Calculated properties

According to r2SCAN meta-GGA, trigonal PdPt<sub>2</sub>LaSi<sub>2</sub> in P-3m1 has an electronic DOS in a window of about ±0.2 eV centered on the Fermi energy of 0.414 states/eV per atom, an isotropically averaged Drude plasma energy of 4.874 eV, an in-plane Drude plasma frequency of 5.873 eV, a ħω_p,c of 1.510 eV, a direction-averaged ρλ of 16.18 10⁻¹⁶ Ω m² and an ab-plane ρ × λ of 11.29 10⁻¹⁶ Ω m².
According to HISS, monoclinic BAl<sub>2</sub>N<sub>3</sub> in Cc has a calculated smallest valence-to-conduction band gap at the same k-point of 5.357 eV.
At the HSE06 hybrid DFT level, tetragonal Ga<sub>6</sub>AgLa in P4/mmm shows an electronic DOS in a window of about ±0.2 eV centered on the Fermi energy of 0.186 states/eV per atom.
At the PET-MAD-S 1.6 (machine-learned potential) level, tetragonal GaAg<sub>2</sub>Rh in P4/mmm shows a ΔH<sub>f</sub> of -0.14 eV atom⁻¹.
At the PET-MAD-S 1.6 (machine-learned potential) level, orthorhombic ordered GaP<sub>0.8</sub>Sb<sub>0.2</sub> in Imm2 ((100) in-plane biaxial strain of +1%) shows a strain energy of 2.106 meV per atom and an avg. in-plane stress (+ = tension) of 1.522 GPa.
At the r2SCAN meta-GGA level, monoclinic Ga<sub>3</sub>AlSr<sub>2</sub>S<sub>4</sub>Se<sub>4</sub> in Pm shows an average distance d<sub>avg</sub> from Ga to the 4 nearest atoms of 2.357 angstrom and an average distance d<sub>avg</sub> from Al to the 4 nearest atoms of 2.338 angstrom.
According to PBEsol+D3(BJ), Sr2ZnNAs in P21/m (on the lattice of Ba2ZnNAs) has a calculated energy gap of 0.21 eV.
According to r2SCAN+D3(BJ), Zn3BeSeTeS2 in Pmm2 has an ε<sub>∞</sub> (isotropic average) of 6.226 and a polarization-averaged long-wavelength refractive index of 2.495.
According to optB88-vdW, Cu2CdSiSe4 in I-42m has a volume of 23.1 A^3/atom.
According to rigid-ion Morse (force field), zinc oxide (+0.5% uniaxial strain parallel to [1-100]) has a strain energy of 0.096 meV per atom and a uniaxial stress (tension positive) of 0.527 GPa.
At the r2SCAN+rVV10 level, hexagonal Al<sub>3</sub>CoSc<sub>3</sub>Ge<sub>2</sub> in P-62m ((10-10) in-plane biaxial strain of +1.5%) shows an electronic DOS in a window of about ±0.2 eV centered on the Fermi energy of 0.298 states/eV per atom, a strain energy of 5.706 meV per atom and an avg. in-plane stress (+ = tension) of 3.506 GPa.
According to PET-OMAD-S (machine-learned potential), ScRhH6 in R-3m has a lowest optical-branch frequency at the BZ center (negative for an imaginary mode) of -157.4 cm⁻¹.
At the DFT (PBEsol) level, LaNiZnSi in R3m (on the lattice of LaNiZnAl) shows an electronic DOS in a window of about ±0.2 eV centered on the Fermi energy of 0.716 states/eV per atom, an average Fermi velocity of 3.536 10⁵ m/s, an isotropically averaged Drude plasma energy of 3.975 eV, an in-plane Drude plasma frequency of 4.145 eV, a ħω_p,c of 3.613 eV and a direction-averaged ρλ of 13.38 10⁻¹⁶ Ω m².
At the DFT (PBEsol) level, orthorhombic ordered PbSe<sub>0.6</sub>Te<sub>0.4</sub> in Immm (under 1 GPa) (remark: without LO-TO splitting) shows a maximum zone-center phonon frequency (no LO-TO splitting) of 140 cm⁻¹.
According to DFT (PBEsol), Be2SnGeP2As2 in C2 has an aggregate compressional wave velocity V<sub>P</sub> of 5.707 km s⁻¹, a polycrystalline transverse sound velocity of 3.398 km s⁻¹ and a Debye temperature (elastic) of 416.0 K.
At the PET-OMat-S+D3(BJ) (machine-learned potential) level, orthorhombic Ga<sub>2</sub>Al<sub>2</sub>As<sub>3</sub>Sb in Amm2 shows an incompressibility of 64 GPa.